First-principles data

crystal; space group; system; functional; remark; Hf-177 isotropic HFCC [MHz]; dipolar ¹⁷⁷Hf hyperfine coupling constant T (A∥ = a_iso + 2T) [MHz]
monoclinic hafnium oxide; P21/c; indium incorporated on the hafnium sublattice adjacent to a copper interstitial defect, charge +1, spin 1/2, about C1 symmetry, nucleus: Hf with 7 O at 2.05 to 2.22 Å and 1 Cu at 2.58 Å, 2.58 Å from the atom with the most spin; DD-PBE0 on HSE06 geometries; "hardly checked against measurements for such a metal; the isotropic part lacks core polarization"; -5.16; -0.29